First-principles data

With DFT-LDA, we obtain for a neutral Ti vacancy in TiTe [P4/nmm] (32-atom cell, Te-rich) (remark: doubtful: it includes the strain energy of another functional's geometry) an E_form of -0.3 eV.

Calculations on neutral As_In (site 2 of 3) in trigonal In6N5As [P31m] (36-site supercell, all Δμ = 0 relative to the elemental phases) with HSE06 hybrid DFT yield an E_form of 2.4 eV.

Calculations on neutral Al_Sc in trigonal Al3AgSc3Ge2 [P31m] (27-site supercell, all Δμ = 0 relative to the elemental phases) with r²SCAN+SOC yield an E_form of 2.4 eV.

With DFT-LDA, we obtain for neutral V_Zn (site 2 of 4) in trigonal ordered Sr0.25Ca0.75Zn2 [P3m1] (36-site supercell, all Δμ = 0 relative to the elemental phases) (remark: doubtful: it includes the strain energy of another functional's geometry) an E_form of 1.9 eV.

Calculations on neutral Ga_N (next to 1 Ga) in tetragonal ordered CaIn0.5Ga0.5N [P4mm] (24-site supercell, all Δμ = 0 relative to the elemental phases) with r²SCAN+SOC (remark: doubtful: it includes the strain energy of another functional's geometry) yield an E_form of 4.3 eV.

With HSE06 hybrid DFT, we obtain for neutral O_i in β-CdUO4 (24-site supercell, all Δμ = 0 relative to the elemental phases) (remark: doubtful: it includes the strain energy of another functional's geometry) an E_form of 1.5 eV.

With r²SCAN+D3(BJ), we obtain for a neutral Si vacancy (10-fold site) in Y5Si3 [I4/mcm] (32-atom cell, Y-rich) an E_form of 1.6 eV.

With HSE06 hybrid DFT, we obtain for neutral Ti_Th in monoclinic TiZrThO6 [Cm] (36-site supercell, all Δμ = 0 relative to the elemental phases) an E_form of 4.1 eV.

With DFT (PBEsol), we obtain for neutral Ca_Pt (8-fold site) in rhombohedral AgPt3Ca4 [R-3m] (32-site supercell, all Δμ = 0 relative to the elemental phases) an E_form of 2.0 eV.

Calculations on neutral V_In in rhombohedral Al3In3PAs5 [R3] (24-site supercell, all Δμ = 0 relative to the elemental phases) with DFT-LDA (remark: doubtful: it includes the strain energy of another functional's geometry) yield an E_form of 3.7 eV.

With MACE-MPA-0 (machine-learned potential), we obtain for a neutral Ca vacancy in CaCu2P2 [I4/mmm] (25-atom cell, from the pure elements) an E_form of 2.6 eV.

With mBEEF, we obtain for neutral Sb_i in hexagonal ordered Sc5Sb1.5As1.5 [P-62m] (32-site supercell, all Δμ = 0 relative to the elemental phases) (remark: doubtful: it includes the strain energy of another functional's geometry) an E_form of -1.4 eV.

Calculations on neutral Y_Ni in hexagonal Pb3NiY5 [P63/mcm] (36-site supercell, all Δμ = 0 relative to the elemental phases) with PET-OMat-S (machine-learned potential) yield an E_form of 1.6 eV.

With HSE06 hybrid DFT, we obtain for neutral Y_Sc in tetragonal CuScY [I4mm] (27-site supercell, all Δμ = 0 relative to the elemental phases) (remark: doubtful: it includes the strain energy of another functional's geometry) an E_form of 0.1 eV.

Calculations on a neutral Si interstitial in Y3AuAl3Si2 [P31m] (27-atom cell, from the pure elements) with rMS-RPBEl (remark: doubtful: it includes the strain energy of another functional's geometry) yield an E_form of 3.2 eV.

With DFT (PBEsol), we obtain for a neutral In-on-Sn antisite in Sr2InSn [Fm-3m] (32-atom cell, from the pure elements) an E_form of 0.3 eV.